Simulation summary

S-covered (3.8 per nm²) rearranged C54-TiSi₂(001), starting from the bare surface, removal of one surface atom as SiS(g), 1.57 nm² cell by RPBE//r2SCAN+rVV10 (remark: not checked against measurements; a rebuilt layer, which a real surface needn't reach; an upper bound) → ΔE_removal at the most favorable site found, with any ligands drawn from the surface 3.39 eV
Cl-covered 4H-SiC(112̄0) (bare starting surface, 14.9 Cl nm⁻²), removal of one surface atom as SiCl4(g), 1.07 nm² cell by r2SCAN+rVV10 (remark: not checked against measurements; a rebuilt layer, which a real surface needn't reach; an upper bound) → ΔE_removal at the most favorable site found, with any ligands drawn from the surface 0.41 eV
Ge(110):H with one H on every top-layer Ge atom, after uptake of 2.9 HCl per nm², removal of one surface atom as GeCl2(g), 1.36 nm² cell by HSE06//r2SCAN+rVV10 (remark: not checked against measurements; a rebuilt layer, which a real surface needn't reach; an upper bound) → ΔE_removal at the most favorable site found, with any ligands drawn from the surface 0.65 eV
diamond(111), with one H on each top C atom, after adsorbing 2.3 H per nm², removal of one surface atom as CH4(g), 0.88 nm² cell by rev-vdW-DF2//r2SCAN+rVV10 (remark: not checked against measurements; a rebuilt layer, which a real surface needn't reach; an upper bound) → ΔE_removal at the most favorable site found, with any ligands drawn from the surface 3.15 eV
initially bare Si0.5Ge0.5(100), with buckled dimers (p(2×2)), after adsorbing 13.1 O per nm², removal of one surface atom as Ge(g), 1.23 nm² cell by rev-vdW-DF2//r2SCAN+rVV10 (remark: not checked against measurements; a rebuilt layer, which a real surface needn't reach; an upper bound; one random arrangement of the alloy) → ΔE_removal at the most favorable site found, with any ligands drawn from the surface 4.08 eV
hydroxyl-terminated monoclinic HfO₂(001) with 7.6 bridging OH/nm², loaded with 0.9 HCl/nm², removal of one surface atom as H2O(g), 1.05 nm² cell by r2SCAN+rVV10 (remark: not checked against measurements; an upper bound) → ΔE_removal at the most favorable site found, with any ligands drawn from the surface 2.03 eV
tetragonal SrTiO₃(001) with TiO₂ termination, initially bare, after exchange of 2.5 O/nm², each for 2 Cl, removal of one surface atom as SrCl2(g), 1.21 nm² cell by RPBE//r2SCAN+rVV10 (remark: not checked against measurements; an upper bound) → ΔE_removal at the most favorable site found, with any ligands drawn from the surface 3.56 eV
rearranged form of amorphous Si3N4 with F and NH, after adsorbing 5.2 HF per nm², removal of one surface atom as SiF4(g), 1.16 nm² cell by r2SCAN+rVV10 (remark: not checked against measurements; a rebuilt layer, which a real surface needn't reach; an upper bound; one patch of a glass that a learned potential made) → ΔE_removal at the most favorable site found, with any ligands drawn from the surface 3.33 eV